Simulation summary

Formula  Symmetry  Theory  Ni RMS displacement per axis at 0 K [Å]  Cr RMS displacement per axis at 0 K [Å]  O RMS displacement per axis at 0 K [Å]
Ni3Cr2O8  C2221  r2SCAN+U  0.040  0.036  0.055